First-principles data

Mn2Au5Si (Pbam)
functional: MS0
computed bandgap: 0.00 eV

Zr2Pt2Se7Te (P3m1)
functional: GFN1-xTB (tight binding)
remark: doubtful: it relaxed to a cell whose proportions differ from the given one's by over 8%
computed bandgap: 0.00 eV

211 MAX phase Nb2AlC, +3.6% uniaxial strain along [11-20]
functional: r2SCAN
computed bandgap: 0.00 eV
lab value: unstrained Nb2AlC (MAX phase, P63/mmc): band gap = 0 eV (a metal, no gap)

YGe2 (Cmcm)
functional: LDA
computed bandgap: 0.00 eV
lab value: YGe2 (phase not stated): band gap = 0 eV (a metal, no gap)

C3H12AlN (R3m), at 3 GPa
functional: optB88-vdW
computed bandgap: 5.52 eV

Ca6HfS8 (Fm-3m), -3% uniaxial strain along [111]
functional: OFR2
computed bandgap: 2.27 eV

Zr2Si3Ge (Amm2)
functional: AM05
computed bandgap: 0.00 eV

V6PdPt (Pm-3)
functional: HSE06
computed bandgap: 0.00 eV

Ba2CaNbS6 (C2/m)
functional: vdW-DF
computed bandgap: 0.00 eV

rock-salt CdS (Fm-3m), +1.2% biaxial strain in the (111) plane
functional: WC+SOC
remark: doubtful: the gap is so narrow that the bands may be crossed or inverted
computed bandgap: 0.07 eV
lab value: unstrained CdS (wurtzite, P63mc): band gap = 2.42 eV (at Γ)

IrNi2Ge4 (R-3m)
functional: r2SCAN
computed bandgap: 0.00 eV

BaCaSnBiO6 (F-43m), at 12 GPa
functional: OFR2
computed bandgap: 0.00 eV

Ge2SnSiO8 (Pmmm), +2% uniaxial strain along [001], other dimensions held
functional: PBEsol
computed bandgap: 1.30 eV

HfRu3C (Pm-3m)
functional: WC
computed bandgap: 0.00 eV

NbRu3 (I4/mmm), -2.4% uniaxial strain along [001]
functional: LDA
computed bandgap: 0.00 eV
lab value: unstrained NbRu3 (phase not stated): band gap = 0 eV (a metal, no gap)

CrAl (Fd-3m)
functional: HISS
computed bandgap: 0.00 eV

Hf2CrSi6 (C222)
functional: PBEsol
computed bandgap: 0.00 eV

Ta2MoAl7Co (Cm)
functional: HISS
computed bandgap: 0.00 eV

HgMoIr2 (P4/mmm)
functional: LAK
computed bandgap: 0.00 eV

SnMgSSe, atomically thin sheet, +0.75% biaxial strain in its plane
functional: r2SCAN
computed bandgap: 1.84 eV

LuSeO3F (P-1), -1.5% biaxial strain in the (001) plane, other dimensions held
functional: HSE06
remark: doubtful
computed bandgap: 5.44 eV

AgCo4 (I4/m)
functional: MS1
computed bandgap: 0.00 eV

SrRhIrGe2 (I-4m2), +1.5% biaxial strain in the (110) plane, other dimensions held
functional: LAK
computed bandgap: 0.00 eV

C5H5NO3S (P21/c), at 3 GPa
functional: HSE06+D3
computed bandgap: 4.27 eV